Relaxed structures from a DFT study of Ar on Mo's site at the 1/2⟨111⟩ 71° mixed dislocation in Mo (Im-3m)

They can include metastable forms and reference structures, such as a clean host or a free molecule. Learned potentials proposed many of the starting structures, and made any amorphous part.

The defect in the dipole's cell (ArMo608), relaxed in PBEsol with the first 411 atoms held:
609
Lattice="37.2058 0 -0.4518 1.2365 31.0146 0.4354 0 0 8.1315" pbc="T T T"
Mo 25.064 1.937 -0.149
Mo 32.927 1.933 -0.083
Mo 28.993 4.07 -0.117
Mo 36.82 4.25 -0.085
Mo 21.181 4.267 -0.144
Mo 25.13 6.333 -0.12
Mo 32.86 6.316 -0.112
Mo 17.371 6.608 -0.111
Mo 28.992 8.49 -0.117
Mo 36.648 8.634 -0.127
Mo 21.357 8.67 -0.1
Mo 13.905 9.036 0.001
Mo 17.725 11.089 -0.047
Mo 14.124 13.567 0.037
Mo 17.855 15.637 0.018
Mo 10.41 11.468 0.111
Mo 10.399 15.875 0.106
Mo 6.924 9.01 0.228
Mo 6.688 13.537 0.182
Mo 22.271 30.952 0.219
Mo 3.434 6.584 0.337
Mo 3.089 11.046 0.273
Mo 30.23 30.675 0.32
Mo 3.693 2.279 0.429
Mo 7.634 4.643 0.438
Mo 38.205 30.953 0.424
Mo 7.77 0.3 0.521
Mo 15.705 0.194 0.643
Mo 11.747 2.535 0.604
Mo 19.779 2.158 0.719
Mo 15.888 4.507 0.737
Mo 11.963 6.821 0.708
Mo 27.685 1.873 0.775
Mo 35.569 2.031 0.842
Mo 31.592 4.093 0.797
Mo 23.794 4.17 0.767
Mo 27.705 6.286 0.785
Mo 35.445 6.386 0.794
Mo 19.969 6.503 0.786
Mo 31.546 8.502 0.784
Mo 23.896 8.584 0.795
Mo 16.336 8.886 0.841
Mo 20.198 10.967 0.831
Mo 16.582 13.432 0.902
Mo 5.072 28.987 0.946
Mo 9.275 9.206 1.041
Mo 12.848 11.391 0.952
Mo 9.16 13.642 1.036
Mo 12.898 15.846 0.98
Mo 16.654 17.957 0.961
Mo 9.136 18.08 1.014
Mo 5.331 20.204 1.024
Mo 12.914 20.298 0.997
Mo 16.745 22.435 0.993
Mo 9.094 22.517 1.004
Mo 5.196 24.632 0.994
Mo 12.935 24.733 1.003
Mo 16.847 26.849 1.021
Mo 9.049 26.926 0.991
Mo 12.955 29.146 1.013
Mo 5.542 11.198 1.137
Mo 5.418 15.718 1.07
Mo 20.862 28.861 1.069
Mo 24.936 30.825 1.146
Mo 6.079 6.699 1.244
Mo 1.978 8.735 1.219
Mo 2.253 4.361 1.279
Mo 32.871 30.719 1.268
Mo 2.436 0.066 1.365
Mo 6.379 2.417 1.367
Mo 36.948 28.74 1.36
Mo 10.411 0.344 1.469
Mo 10.405 4.759 1.465
Mo 18.37 0.067 1.57
Mo 22.428 2.039 1.639
Mo 14.434 2.425 1.569
Mo 30.302 1.872 1.702
Mo 26.396 4.1 1.68
Mo 34.199 4.157 1.712
Mo 18.549 4.379 1.656
Mo 30.28 6.28 1.691
Mo 22.553 6.41 1.687
Mo 14.726 6.717 1.691
Mo 26.442 8.519 1.693
Mo 34.1 8.553 1.686
Mo 18.83 8.77 1.719
Mo 22.694 10.862 1.719
Mo 15.277 11.234 1.798
Mo 19.039 13.299 1.776
Mo 19.135 17.845 1.843
Mo 11.562 9.219 1.891
Mo 11.65 13.653 1.893
Mo 7.902 15.827 1.942
Mo 15.384 15.757 1.855
Mo 11.649 18.09 1.903
Mo 15.437 20.244 1.889
Mo 7.852 20.278 1.916
Mo 19.283 22.349 1.888
Mo 3.993 22.384 1.915
Mo 11.648 22.529 1.905
Mo 7.78 24.703 1.9
Mo 15.511 24.686 1.909
Mo 3.821 26.769 1.873
Mo 19.46 26.752 1.932
Mo 11.648 26.949 1.905
Mo 7.714 29.086 1.871
Mo 15.577 29.082 1.937
Mo 7.973 11.368 1.982
Mo 4.231 13.387 2.03
Mo 4.138 17.908 1.959
Mo 23.527 28.731 1.992
Mo 0.83 6.478 2.149
Mo 4.482 8.855 2.097
Mo 0.609 10.919 2.105
Mo 27.591 30.718 2.084
Mo 1.02 2.149 2.216
Mo 4.919 4.491 2.198
Mo 8.834 6.815 2.218
Mo 35.532 30.827 2.206
Mo 5.109 0.192 2.293
Mo 9.07 2.532 2.331
Mo 13.05 0.301 2.416
Mo 17.114 2.289 2.507
Mo 13.177 4.653 2.495
Mo 25.064 1.937 2.562
Mo 32.927 1.933 2.628
Mo 28.993 4.07 2.593
Mo 36.82 4.25 2.625
Mo 21.181 4.267 2.567
Mo 25.13 6.333 2.59
Mo 32.86 6.316 2.599
Mo 17.371 6.608 2.6
Mo 28.992 8.49 2.594
Mo 36.648 8.634 2.584
Mo 21.357 8.67 2.61
Mo 13.905 9.036 2.712
Mo 17.725 11.089 2.663
Mo 14.124 13.567 2.748
Mo 17.855 15.637 2.729
Mo 2.414 28.87 2.735
Mo 10.41 11.467 2.822
Mo 10.399 15.875 2.816
Mo 6.629 18.014 2.839
Mo 14.158 18.044 2.789
Mo 17.947 20.157 2.78
Mo 10.383 20.311 2.812
Mo 6.541 22.465 2.813
Mo 14.199 22.5 2.805
Mo 18.088 24.609 2.811
Mo 10.36 24.739 2.807
Mo 6.441 26.862 2.786
Mo 14.244 26.919 2.819
Mo 10.339 29.147 2.796
Mo 6.924 9.01 2.939
Mo 6.688 13.537 2.893
Mo 18.212 28.98 2.86
Mo 22.271 30.952 2.93
Mo 3.434 6.584 3.047
Mo 3.089 11.046 2.983
Mo 30.23 30.675 3.031
Mo 3.693 2.279 3.139
Mo 7.634 4.643 3.148
Mo 38.205 30.953 3.135
Mo 7.77 0.3 3.232
Mo 11.747 2.535 3.315
Mo 15.705 0.194 3.353
Mo 19.779 2.158 3.43
Mo 15.888 4.507 3.448
Mo 11.963 6.821 3.419
Mo 27.685 1.873 3.485
Mo 31.592 4.093 3.508
Mo 23.794 4.17 3.477
Mo 27.705 6.286 3.495
Mo 35.445 6.386 3.505
Mo 19.969 6.503 3.497
Mo 31.546 8.502 3.495
Mo 23.896 8.584 3.505
Mo 20.198 10.967 3.542
Mo 35.569 2.031 3.553
Mo 16.336 8.886 3.552
Mo 16.582 13.432 3.612
Mo 12.848 11.391 3.662
Mo 9.16 13.642 3.746
Mo 12.898 15.846 3.691
Mo 16.654 17.957 3.672
Mo 9.136 18.08 3.725
Mo 5.331 20.204 3.735
Mo 12.914 20.298 3.707
Mo 16.745 22.435 3.704
Mo 9.094 22.517 3.714
Mo 5.196 24.632 3.704
Mo 12.935 24.733 3.714
Mo 16.847 26.849 3.732
Mo 9.049 26.926 3.701
Mo 5.072 28.987 3.657
Mo 12.955 29.146 3.724
Mo 9.274 9.205 3.752
Mo 5.542 11.198 3.848
Mo 5.418 15.718 3.78
Mo 20.862 28.861 3.78
Mo 1.978 8.735 3.929
Mo 24.936 30.825 3.857
Mo 2.253 4.361 3.99
Mo 6.079 6.699 3.954
Mo 32.871 30.719 3.978
Mo 2.436 0.066 4.075
Mo 6.379 2.417 4.078
Mo 36.948 28.74 4.071
Mo 10.411 0.344 4.179
Mo 10.405 4.759 4.176
Mo 18.37 0.067 4.28
Mo 22.428 2.039 4.349
Mo 14.434 2.425 4.279
Mo 30.302 1.872 4.413
Mo 26.396 4.1 4.39
Mo 34.199 4.157 4.423
Mo 18.549 4.379 4.367
Mo 30.28 6.28 4.402
Mo 22.553 6.41 4.398
Mo 14.726 6.717 4.402
Mo 26.442 8.519 4.404
Mo 34.1 8.553 4.396
Mo 18.83 8.77 4.429
Mo 22.694 10.862 4.429
Mo 15.277 11.234 4.509
Mo 19.039 13.299 4.487
Mo 11.562 9.219 4.602
Mo 11.65 13.653 4.603
Mo 15.384 15.757 4.565
Mo 19.135 17.845 4.553
Mo 11.649 18.09 4.613
Mo 15.437 20.244 4.6
Mo 7.852 20.278 4.627
Mo 19.283 22.349 4.599
Mo 3.993 22.384 4.626
Mo 11.648 22.529 4.616
Mo 7.78 24.703 4.61
Mo 15.511 24.686 4.619
Mo 3.821 26.769 4.584
Mo 19.46 26.752 4.642
Mo 11.648 26.949 4.616
Mo 7.714 29.086 4.581
Mo 15.577 29.082 4.647
Mo 7.973 11.368 4.693
Mo 4.231 13.387 4.741
Mo 7.902 15.827 4.653
Mo 4.138 17.908 4.669
Mo 23.527 28.731 4.703
Mo 4.482 8.855 4.808
Mo 0.609 10.919 4.816
Mo 27.591 30.718 4.794
Mo 1.02 2.149 4.926
Mo 4.919 4.491 4.909
Mo 0.83 6.478 4.86
Mo 8.834 6.815 4.928
Mo 35.532 30.827 4.917
Mo 5.109 0.192 5.004
Mo 9.07 2.532 5.041
Mo 13.05 0.301 5.126
Mo 17.114 2.289 5.218
Mo 13.177 4.653 5.205
Mo 25.064 1.937 5.272
Mo 32.927 1.933 5.338
Mo 28.993 4.07 5.304
Mo 36.82 4.25 5.336
Mo 21.181 4.267 5.277
Mo 25.13 6.333 5.301
Mo 32.86 6.316 5.309
Mo 17.371 6.608 5.31
Mo 28.992 8.49 5.304
Mo 36.648 8.634 5.294
Mo 21.357 8.67 5.321
Mo 13.905 9.036 5.422
Mo 17.725 11.089 5.374
Mo 17.855 15.637 5.439
Mo 2.414 28.87 5.445
Mo 10.41 11.467 5.532
Mo 14.124 13.567 5.459
Mo 10.399 15.875 5.527
Mo 14.158 18.044 5.5
Mo 17.947 20.157 5.49
Mo 10.383 20.311 5.522
Mo 6.541 22.465 5.524
Mo 14.199 22.5 5.516
Mo 18.088 24.609 5.522
Mo 10.36 24.739 5.518
Mo 6.441 26.862 5.497
Mo 14.244 26.919 5.529
Mo 10.339 29.147 5.507
Mo 6.924 9.01 5.649
Mo 6.688 13.537 5.603
Mo 6.629 18.014 5.55
Mo 18.212 28.98 5.57
Mo 22.271 30.952 5.64
Mo 3.089 11.046 5.694
Mo 30.23 30.675 5.741
Mo 3.693 2.279 5.85
Mo 3.434 6.584 5.758
Mo 38.205 30.953 5.845
Mo 7.77 0.3 5.942
Mo 7.634 4.642 5.859
Mo 11.747 2.535 6.025
Mo 15.705 0.194 6.064
Mo 19.779 2.158 6.14
Mo 11.963 6.821 6.129
Mo 27.685 1.873 6.196
Mo 31.592 4.093 6.218
Mo 23.794 4.17 6.188
Mo 15.888 4.507 6.158
Mo 27.705 6.286 6.206
Mo 35.445 6.386 6.215
Mo 19.969 6.503 6.207
Mo 31.546 8.502 6.205
Mo 23.896 8.584 6.216
Mo 35.569 2.031 6.263
Mo 16.336 8.886 6.262
Mo 20.198 10.967 6.252
Mo 16.582 13.432 6.323
Mo 12.848 11.39 6.373
Mo 12.898 15.846 6.401
Mo 16.654 17.957 6.382
Mo 9.136 18.08 6.435
Mo 5.331 20.204 6.445
Mo 12.914 20.298 6.418
Mo 16.745 22.435 6.415
Mo 9.094 22.517 6.425
Mo 5.196 24.632 6.415
Mo 12.935 24.733 6.424
Mo 16.847 26.849 6.442
Mo 9.049 26.926 6.412
Mo 5.072 28.987 6.367
Mo 12.955 29.146 6.434
Mo 9.274 9.206 6.463
Mo 9.16 13.642 6.457
Mo 5.418 15.718 6.491
Mo 20.862 28.861 6.49
Mo 1.978 8.735 6.64
Mo 5.542 11.198 6.558
Mo 24.936 30.826 6.567
Mo 2.253 4.361 6.7
Mo 6.079 6.699 6.665
Mo 32.871 30.719 6.689
Mo 2.436 0.066 6.786
Mo 6.379 2.417 6.789
Mo 36.948 28.74 6.781
Mo 10.411 0.344 6.89
Mo 10.405 4.758 6.887
Mo 18.37 0.067 6.991
Mo 14.434 2.425 6.99
Mo 30.302 1.872 7.124
Mo 22.428 2.039 7.06
Mo 26.396 4.1 7.101
Mo 34.199 4.157 7.134
Mo 18.549 4.379 7.078
Mo 30.28 6.28 7.113
Mo 22.553 6.41 7.109
Mo 14.726 6.717 7.113
Mo 26.442 8.519 7.115
Mo 34.1 8.553 7.107
Mo 18.83 8.77 7.14
Mo 22.694 10.862 7.14
Mo 15.277 11.234 7.22
Mo 19.039 13.299 7.198
Mo 11.562 9.219 7.313
Mo 11.65 13.653 7.314
Mo 15.384 15.757 7.276
Mo 19.135 17.845 7.264
Mo 11.649 18.09 7.324
Mo 15.437 20.244 7.311
Mo 7.852 20.278 7.338
Mo 19.283 22.349 7.31
Mo 3.993 22.384 7.337
Mo 11.648 22.529 7.327
Mo 7.78 24.703 7.321
Mo 15.511 24.686 7.33
Mo 3.821 26.769 7.295
Mo 11.648 26.949 7.327
Mo 7.714 29.086 7.292
Mo 7.973 11.368 7.404
Mo 7.902 15.827 7.364
Mo 4.138 17.908 7.38
Mo 19.46 26.752 7.353
Mo 23.527 28.731 7.413
Mo 15.577 29.082 7.358
Mo 4.482 8.855 7.519
Mo 0.609 10.919 7.527
Mo 4.231 13.387 7.452
Mo 27.591 30.718 7.504
Mo 1.02 2.149 7.637
Mo 4.919 4.491 7.62
Mo 0.83 6.478 7.571
Mo 8.834 6.815 7.639
Mo 35.532 30.827 7.627
Mo 5.109 0.192 7.715
Mo 13.05 0.301 7.837
Mo 9.07 2.532 7.752
Mo 17.114 2.289 7.929
Mo 13.177 4.653 7.916
Mo 14.158 18.044 8.211
Mo 17.947 20.157 8.201
Mo 10.383 20.311 8.233
Mo 6.541 22.465 8.235
Mo 14.199 22.5 8.227
Mo 18.088 24.609 8.233
Mo 10.36 24.739 8.229
Mo 6.441 26.862 8.208
Mo 14.244 26.919 8.24
Mo 2.414 28.87 8.156
Mo 10.339 29.147 8.218
Mo 6.629 18.014 8.261
Mo 18.212 28.98 8.281
Mo 36.503 13.11 -0.171
Mo 32.741 15.182 -0.152
Mo 32.789 10.739 -0.128
Mo 25.203 10.774 -0.101
Mo 28.992 12.927 -0.115
Mo 21.506 13.175 -0.054
Mo 25.258 15.265 -0.067
Mo 28.993 17.349 -0.092
Mo 21.604 17.721 0.012
Mo 25.36 19.788 -0.006
Mo 21.812 22.248 0.07
Mo 25.915 24.301 0.097
Mo 22.093 26.639 0.132
Mo 2.949 15.581 0.2
Mo 26.205 28.597 0.219
Mo 30.24 26.264 0.323
Mo 34.262 28.603 0.421
Mo 34.562 24.32 0.542
Mo 35.08 19.817 0.64
Mo 35.222 15.3 0.717
Mo 27.726 10.718 0.791
Mo 35.31 10.815 0.764
Mo 31.505 12.934 0.774
Mo 23.986 13.062 0.827
Mo 27.751 15.185 0.801
Mo 31.494 17.343 0.778
Mo 31.369 21.882 0.781
Mo 20.321 15.509 0.894
Mo 24.06 17.586 0.888
Mo 27.76 19.623 0.875
Mo 24.307 22.133 0.95
Mo 20.444 20.052 0.957
Mo 1.457 22.283 1.021
Mo 20.673 24.515 1.002
Mo 1.183 26.656 0.961
Mo 1.664 17.776 1.081
Mo 28.68 24.185 1.069
Mo 24.753 26.512 1.052
Mo 1.771 13.243 1.158
Mo 28.894 28.483 1.186
Mo 33.008 26.379 1.35
Mo 37.552 19.973 1.515
Mo 37.205 24.433 1.452
Mo 37.69 15.439 1.588
Mo 33.957 17.477 1.609
Mo 33.724 22.007 1.563
Mo 30.257 10.706 1.688
Mo 26.48 12.97 1.712
Mo 34.012 13.003 1.658
Mo 30.242 15.129 1.688
Mo 30.226 19.546 1.711
Mo 22.786 15.382 1.772
Mo 26.511 17.446 1.759
Mo 22.919 19.93 1.836
Mo 26.736 21.989 1.79
Mo 23.272 24.41 1.9
Mo 27.462 26.374 2.005
Mo 31.571 28.489 2.169
Mo 31.822 24.209 2.283
Mo 35.724 26.527 2.3
Mo 36.16 22.157 2.399
Mo 36.505 13.11 2.538
Mo 36.409 17.637 2.465
Mo 32.665 19.655 2.495
Mo 32.788 10.738 2.581
Mo 25.205 10.776 2.609
Mo 28.988 12.928 2.592
Mo 32.738 15.189 2.559
Mo 25.262 15.261 2.642
Mo 28.988 17.356 2.601
Mo 29.078 21.8 2.598
Mo 21.506 13.174 2.656
Mo 21.602 17.719 2.722
Mo 25.37 19.784 2.707
Mo 2.822 20.099 2.845
Mo 21.81 22.25 2.78
Mo 25.92 24.302 2.809
Mo 2.604 24.54 2.801
Mo 22.093 26.639 2.843
Mo 2.949 15.581 2.91
Mo 26.207 28.593 2.93
Mo 30.235 26.255 3.033
Mo 34.262 28.601 3.133
Mo 34.556 24.321 3.255
Mo 35.217 15.299 3.431
Mo 35.093 19.819 3.357
Mo 27.727 10.717 3.504
Mo 35.309 10.816 3.476
Mo 31.509 12.938 3.489
Mo 23.984 13.062 3.54
Mo 27.743 15.169 3.516
Mo 31.483 17.367 3.47
Mo 31.368 21.814 3.469
Mo 20.321 15.51 3.606
Mo 24.061 17.593 3.602
Mo 27.796 19.632 3.571
Mo 20.448 20.051 3.67
Mo 24.304 22.126 3.661
Mo 1.457 22.284 3.733
Mo 20.673 24.515 3.713
Mo 1.182 26.656 3.671
Mo 1.664 17.775 3.793
Mo 28.662 24.203 3.789
Mo 24.752 26.511 3.762
Mo 1.77 13.242 3.869
Mo 28.894 28.485 3.895
Mo 33.01 26.385 4.061
Mo 37.549 19.973 4.226
Mo 37.205 24.434 4.162
Mo 37.69 15.437 4.298
Mo 33.959 17.476 4.31
Mo 33.718 22.015 4.268
Mo 30.258 10.706 4.397
Mo 26.482 12.973 4.422
Mo 34.014 12.999 4.368
Mo 30.24 15.129 4.388
Mo 30.236 19.546 4.356
Mo 22.787 15.383 4.481
Mo 26.513 17.447 4.461
Mo 22.916 19.93 4.547
Mo 26.73 21.98 4.496
Mo 23.272 24.41 4.611
Mo 27.464 26.369 4.716
Mo 31.571 28.487 4.877
Mo 31.802 24.192 5.002
Mo 35.722 26.528 5.011
Mo 36.157 22.164 5.111
Mo 36.41 17.631 5.179
Mo 32.702 19.646 5.19
Mo 32.789 10.739 5.294
Mo 25.204 10.775 5.321
Mo 28.991 12.924 5.307
Mo 36.503 13.111 5.251
Mo 32.73 15.206 5.274
Mo 28.978 17.331 5.292
Mo 29.078 21.869 5.285
Mo 21.506 13.175 5.367
Mo 25.256 15.261 5.356
Mo 21.603 17.72 5.435
Mo 25.383 19.783 5.424
Mo 21.811 22.248 5.493
Mo 25.915 24.301 5.521
Mo 2.604 24.541 5.513
Mo 2.95 15.581 5.621
Mo 2.825 20.1 5.557
Mo 22.092 26.639 5.554
Mo 26.207 28.595 5.641
Mo 30.231 26.264 5.744
Mo 34.264 28.604 5.843
Mo 34.56 24.319 5.966
Mo 35.22 15.303 6.14
Mo 35.102 19.822 6.07
Mo 27.726 10.719 6.214
Mo 35.31 10.813 6.186
Mo 31.504 12.937 6.196
Mo 23.986 13.062 6.249
Mo 27.74 15.162 6.227
Mo 31.478 17.36 6.163
Mo 31.358 21.805 6.16
Mo 20.321 15.51 6.316
Mo 24.066 17.586 6.312
Mo 27.799 19.624 6.256
Mo 20.442 20.052 6.38
Mo 24.314 22.133 6.372
Mo 1.455 22.283 6.443
Mo 20.673 24.514 6.423
Mo 1.182 26.656 6.382
Mo 1.663 17.777 6.504
Mo 28.671 24.217 6.524
Mo 24.754 26.512 6.473
Mo 1.77 13.243 6.579
Mo 28.894 28.486 6.607
Mo 33.008 26.38 6.766
Mo 37.547 19.973 6.941
Mo 37.207 24.434 6.873
Mo 37.691 15.438 7.009
Mo 33.941 17.486 7.026
Mo 33.699 22.008 6.977
Mo 30.257 10.705 7.108
Mo 26.484 12.978 7.135
Mo 34.01 13.007 7.076
Mo 30.241 15.142 7.104
Ar 30.231 19.609 7.1
Mo 22.786 15.383 7.192
Mo 26.528 17.456 7.175
Mo 26.757 21.982 7.214
Mo 22.921 19.93 7.253
Mo 23.27 24.41 7.321
Mo 27.464 26.37 7.43
Mo 31.572 28.489 7.588
Mo 31.814 24.224 7.68
Mo 35.722 26.527 7.721
Mo 36.151 22.164 7.82
Mo 36.403 17.631 7.887
Mo 32.662 19.648 7.941
Mo 29.091 21.789 8.038
Mo 2.604 24.54 8.223
Mo 2.827 20.099 8.266
